Calculations on the reaction Zn(C2H5)2* → Zn(C2H5)* + C2H5* on Mo(110) precovered with 2.3 (Cp) per nm² (1.75 nm² surface supercell) with harmonic transition-state theory on RPBE//rev-vdW-DF2 (remark: no saddle was found on the path; may be too fast, as any rise to the separated fragments isn't counted) yield a log10 of the reaction probability per collision from the gas (300 °C, if the layer doesn't block it) of -7.7. With ωB97M-V/SMD//B3LYP-D4 with no outer waters, we obtain for [Ir(C2H4NO2)(H2O)4]²⁺(aq) (octahedral, singlet, ligand bound by 1 amine N and 1 carboxyl O; ligand, in any protonation state: glycinate) an intrinsic atomic orbital charge on Ir of 1.32 e, an intrinsic atomic orbital charge on the glycinate ligand of -0.27 e, a mean intrinsic atomic orbital charge per water ligand of 0.24 e and an intrinsic atomic orbital charge on the most positive H of 0.455 e. With ωB97M-V/SMD//B3LYP-D4 with no outer waters, we obtain for the aqueous conversion of [In(C2H3O2)3(H2O)3] (octahedral, singlet, ligand bound by 3 carboxyl O) to [In(C2H3O2)3(H2O)2] (pentagonal bipyramidal, singlet, ligand bound by 5 carboxyl O) (balanced by liquid water; ligand, in any protonation state: acetate) (remark: not checked against measurements) a standard Gibbs energy change at 25 °C of -6.3 kJ/mol. Calculations on the third intermediate in the aqueous cleavage of the Si-N bond of Si(NH2)(OH)2-N(SiH3)2 (a cluster model of silicon nitride) by OH⁻ with N(CH3)4⁺ (3 further explicit waters, etchant at 1 mol/L, its parts already together, associative path; at this point: adduct) with ωB97M-V/SMD//B3LYP-D4 yield a Si-N Wiberg bond order (bond to the leaving group) of 0.57, an intrinsic atomic orbital charge on the central Si of 1.77 e and an intrinsic atomic orbital charge on the leaving N of -1.33 e. With HSE06 (partly with r²SCAN force constants) + T-matrix and Boltzmann transport, we obtain for interstitial Pt in 4H-SiC (P63mc) (4H polytype, neutral, averaged over directions) (remark: the same calculation in r2SCAN missed its lab check; from a small supercell, whose images affect the defect strongly) a lattice thermal conductivity at 300 K (1e17 defects/cm³) of 464 W/(m K), a lattice thermal conductivity at 300 K (1e18 defects/cm³) of 417 W/(m K), a lattice thermal conductivity at 300 K (1e19 defects/cm³) of 270 W/(m K) and a lattice thermal conductivity at 300 K (1e20 defects/cm³) of 98.6 W/(m K). Calculations on the reaction Ti(CH3)Cl3* → Ti(CH3)Cl2* + Cl* on Al-terminated γ-TiAl(110) precovered with 8.8 H per nm² (1.37 nm² cell) with r²SCAN+rVV10//rev-vdW-DF2 (remark: the same calculation in rev-vdW-DF2 missed its lab check on clean surfaces' barriers; the energy of spin polarization is rev-vdW-DF2's; the slab's lower magnetic state isn't used) yield an activation barrier from the adsorbed reactant of 0.67 eV, an energy of the transition state relative to the gas-phase reactant of -1.87 eV and an energy of the transition state less that on the clean surface, both relative to the gas of 0.03 eV. With binary-encounter-Bethe (BEB) theory on G0W0 levels//ωB97X-D3(BJ), we obtain for gaseous SiCl(NH2) (name: amidochlorosilicon) (remark: not checked against measurements) an electron-impact ionization rate coefficient (Maxwellian electrons, kT = 2 eV) of 3.3e-16 m³/s, an electron-impact ionization rate coefficient (Maxwellian electrons, kT = 3 eV) of 2.6e-15 m³/s, an electron-impact ionization rate coefficient (Maxwellian electrons, kT = 5 eV) of 1.6e-14 m³/s and an electron-impact ionization rate coefficient (Maxwellian electrons, kT = 10 eV) of 7.5e-14 m³/s. With r²SCAN, we obtain for Pt on Ga's site in β-Ga2O3 (C2/m) (charge +1, on the Ga site with 6 O at 1.94 to 2.07 Å, atom: O with 2 Ga at 1.86 to 1.97 Å and 1 Pt at 2.01 Å, 2.0 Å from the defect) a Bader charge of O (ground state) of -1.12 e and a change in the Bader charge of O (from the perfect crystal) of 0.18 e.